| compound | symmetry | case | method | remark | result |
|---|---|---|---|---|---|
| Ti-Co-Ni compound Ti₅Co₆Ni | #71 | at 4.5 gigapascals | TPSS | - | D(E) averaged from about 0.4 eV below to about 0.4 eV above EF 0.789 states/eV per atom |
| Co-Ni-Cu-Al compound CoNi₂Cu₃Al₆ | #6 | under biaxial strain of +4.5% in the (001) plane | BLYP | - | D(E) averaged from about 0.4 eV below to about 0.4 eV above EF 0.347 states/eV per atom; largest local spin magnetic moment μ_spin 0.021 μ_B |
| Cs2CrClBr5 | I4mm | spins alternating (110) planes | r²SCAN | - | D(E) averaged from about 0.4 eV below to about 0.4 eV above EF 1.306 states/eV per atom; largest local spin magnetic moment μ_spin 2.845 μ_B; energy referenced to the state obtained from a ferromagnetic (FM) initial guess 40.70 meV per Cr atom |
| Sc₈AlInBi₂N₄ | #44 | under biaxial strain of +3% in the (001) plane | HSE | - | D(E) averaged from about 0.4 eV below to about 0.4 eV above EF 0.404 states/eV per atom |
| BaMgAg2Al | F222 | F222 order | r²SCAN | - | D(E) averaged from about 0.4 eV below to about 0.4 eV above EF 0.542 states/eV per atom; configurational energy (I4̄m2 ordering taken as zero) -0.327 meV atom⁻¹ |
| Sb₂AsTe | #166 | - | LDA | - | D(E) averaged from about 0.4 eV below to about 0.4 eV above EF 0.543 states/eV per atom |
| Sc-Ru-Au compound Sc₂RuAu | #123 | - | GGA-PBEsol | - | D(E) averaged from about 0.4 eV below to about 0.4 eV above EF 0.526 states/eV per atom |
| CaY3Zn8 | R3m | - | r²SCAN | doubtful: the average over energy may be far from the value at the Fermi level itself, and can even change the other way | D(E) averaged from about 0.4 eV below to about 0.4 eV above EF 0.497 states/eV per atom |
| 4H(b)-TaSe₂ | - | uniaxial [112̄0] strain of -2.4%, laterally clamped | rev-vdW-DF2 | - | D(E) averaged from about 0.4 eV below to about 0.4 eV above EF 0.538 states/eV per atom; E_strained − E_unstrained 5.744 meV atom⁻¹; uniaxial stress (+ tensile, − compressive) -3.746 GPa |
| Sr-Pt-Al compound SrPtAl | #198 | - | vdW-DF-cx | - | D(E) averaged from about 0.4 eV below to about 0.4 eV above EF 0.504 states/eV per atom |
| Y2Cu4Pb5 | I4/mmm | - | r2SCAN+rVV10 | - | D(E) averaged from about 0.4 eV below to about 0.4 eV above EF 0.447 states/eV per atom |
| barium strontium iron selenide Ba₃SrFe₂Se₉ | #156 | at 3 gigapascals | SOGGA | not the ground state | D(E) averaged from about 0.4 eV below to about 0.4 eV above EF 0.742 states/eV per atom; largest local spin magnetic moment μ_spin 2.814 μ_B |
| Pd-Ni compound Pd₂Ni₁₃ | #2 | in the Pd₂Cu₁₃ lattice | HSE | - | D(E) averaged from about 0.4 eV below to about 0.4 eV above EF 0.319 states/eV per atom; spin polarization around the Fermi energy -27.13 %; largest local spin magnetic moment μ_spin 1.117 μ_B |
| CaFeCoSiGe | #99 | - | vdW-DF2 | - | D(E) averaged from about 0.4 eV below to about 0.4 eV above EF 0.763 states/eV per atom; spin polarization around the Fermi energy -27.04 %; largest local spin magnetic moment μ_spin 0.923 μ_B |
| Ta-Ru-Cu compound Ta₈Ru₃Cu | #123 | - | GGA-PBEsol | - | D(E) averaged from about 0.4 eV below to about 0.4 eV above EF 0.751 states/eV per atom; Voigt–Reuss–Hill shear modulus 60.65 GPa; E_VRH 167.9 GPa; stiffness matrix element C11 295.3 GPa; stiffness matrix element C12 267.1 GPa; stiffness matrix element C13 182.3 GPa |
| Hf5TiRh8In2 | P2/m | - | HSE | - | D(E) averaged from about 0.4 eV below to about 0.4 eV above EF 0.492 states/eV per atom |
| MgCu₂GeTe₄ | #38 | - | GGA-PBEsol | - | D(E) averaged from about 0.4 eV below to about 0.4 eV above EF 0.397 states/eV per atom; configurational energy (I4̄2m ordering taken as zero) 48.87 meV atom⁻¹ |
| ytterbium indium nitride Yb₃InN₂ | #194 | - | r²SCAN | - | D(E) averaged from about 0.4 eV below to about 0.4 eV above EF 0.935 states/eV per atom |
| iron platinum selenide FePtSe₄ | #14 | - | TASK | doubtful | D(E) averaged from about 0.4 eV below to about 0.4 eV above EF 0.653 states/eV per atom |
| 1T-TiSe2 | P-3m1 | at 4 GPa, started as P-3c1 | rev-vdW-DF2 | doubtful | D(E) averaged from about 0.4 eV below to about 0.4 eV above EF 0.330 states/eV per atom |
| ZrTaNbWS₈ | #8 | - | r2SCAN+D3(BJ) | - | D(E) averaged from about 0.4 eV below to about 0.4 eV above EF 0.477 states/eV per atom |
| Pd-Au-Sn compound Pd₂AuSn | #47 | - | r2SCAN-L | - | D(E) averaged from about 0.4 eV below to about 0.4 eV above EF 0.498 states/eV per atom |
| Ni-Pd-Au-Zn compound NiPdAuZn₃ | #139 | under biaxial strain of -0.75% in the (110) plane | r²SCAN | - | D(E) averaged from about 0.4 eV below to about 0.4 eV above EF 0.314 states/eV per atom; E_strained − E_unstrained 0.650 meV atom⁻¹; mean in-plane normal stress in the tension-positive convention -1.129 GPa |
| Ni₂BiSbAs₂ | #4 | - | r²SCAN | - | D(E) averaged from about 0.4 eV below to about 0.4 eV above EF 0.385 states/eV per atom |